DFT results

* O4 Ti1 V1 [I-4m2, #119], +0.75% (110) biaxial strain: DFT (PBEsol) strain perpendicular to the (110) plane -0.784 %
* ordered Sc0.6In0.4N [I4/mmm, #139], +0.5% (001) biaxial strain: RPBE E_strained − E_unstrained 0.509 meV/atom, average in-plane stress (tensile positive) 1.470 GPa